First-principles data

HfPtSSe3 in Pm, sheet, 1 layer
functional: r2SCAN+rVV10
remark: doubtful: it includes the strain energy of another functional's geometry
E_f: -0.9 eV atom⁻¹